DFT-r2SCAN predicts that hexagonal Ti₄C₂SbAs in P6̄m2 has a density of 6.079 g/cm³, a mean distance to the nearest neighbour of 2.310 Å, a lattice constant a of 3.222 Å, a lattice constant c of 12.53 Å and a mean distance from the Ti site to its 3 nearest neighbours of 2.168 Å. DFT-r2SCAN gives hexagonal TiN in P6̄2m a density of 4.909 g/cm³, a mean distance to the nearest neighbour of 2.032 Å, a lattice constant a of 5.093 Å, a lattice constant c of 2.795 Å and a mean distance from the N site to its 5 nearest neighbours of 2.081 Å. In experiments on TiN (B1, Fm-3m), the density is 5.39 g/cm³ (298 K, composition about TiN0.97).